DFT results

HISS predicts that Mo3 Nb2 Zr1 in P4/mmm, no. 123 (on the lattice of TiNb2Mo3) has an average DOS within approximately ±0.2 eV of the Fermi level of 0.827 states/eV per atom. PBEsol+DMFT gives HfMnAu4 in P4/mmm (at 4 GPa) a maximum long-time d-shell magnetic moment in the paramagnetic phase of 3.866 μ_B and a largest instantaneous d-shell magnetic moment of 3.957 μ_B.